Simulation summary

CdScF5 in C2/c; r2SCAN shifted to the HSE06 gap; refractive index at long wavelengths 1.48; electronic permittivity 2.20; refractive index at 589 nm 1.49; birefringence at long wavelengths 0.038; birefringence at 589 nm 0.040; Abbe number 72
Ag3CrF6 in #167; r2SCAN+U shifted to the HSE06 gap; refractive index at long wavelengths 1.67; electronic permittivity 2.79; refractive index at 589 nm 1.69; birefringence at long wavelengths 0.022; birefringence at 589 nm 0.024; Abbe number 39
La(OH)2F in #11; r2SCAN shifted to the HSE06 gap; refractive index at long wavelengths 1.68; electronic permittivity 2.81; refractive index at 589 nm 1.69; birefringence at long wavelengths 0.010; birefringence at 589 nm 0.013; Abbe number 61
Ba2TeO5 in #5; r2SCAN shifted to the HSE06 gap; refractive index at long wavelengths 1.74; electronic permittivity 3.02; refractive index at 589 nm 1.76; birefringence at long wavelengths 0.064; birefringence at 589 nm 0.070; Abbe number 39